First-principles data

compound; space group; functional; result
rhombohedral Cs2 F6 Sb1 Tl1; R3; r²SCAN; energy offset between the first and second valence bands 1.74 eV
Ca6ZnIn3; P21/m; r²SCAN; "mean atoms-in-molecules (AIM) charge on Ca 1.24 e; mean atoms-in-molecules (AIM) charge on Zn -2.04 e; mean atoms-in-molecules (AIM) charge on In -1.80 e"
Yb₂MgS₄ thiospinel; -; r²SCAN; "mean atoms-in-molecules (AIM) charge on Yb 1.88 e; mean atoms-in-molecules (AIM) charge on Mg 1.69 e; mean atoms-in-molecules (AIM) charge on S -1.36 e"
orthorhombic Eu1 Pb2 Pd1; Cmcm; r²SCAN; "rigidity modulus 19.8 GPa; E 53.2 GPa; Poisson's ratio σ 0.34; density 10.8 g/cm3; bulk modulus (K) 56.4 GPa; AU 1.4"
CaLa5In6; Cmmm; r²SCAN; "electron occupation of the 5d subshell per lanthanum atom 2.2; occupied La 5d band centre relative to EF -1.78 eV; electron occupation of the 4f subshell per lanthanum atom 0.1; occupied La 4f band centre relative to EF -0.98 eV; electron occupation of the 5s subshell per indium atom 1.3; occupied In 5s band centre relative to EF -5.36 eV"
tetragonal Ca1 Pd6 Sb1; P4/mmm; r²SCAN; "unsigned quadrupole coupling constant (QCC) of Sb 38.5 MHz; highest-frequency Sb NQR line 11.6 MHz"
rhombohedral Np3 Pu1 Te8 Tl4; R-3m; r²SCAN+rVV10; site-projected magnetic moment of Pu 4.99 Bohr magnetons
rhombohedral C2 Sc3; R-3m; r²SCAN+rVV10; density of states at the Fermi level 0.26 per eV per atom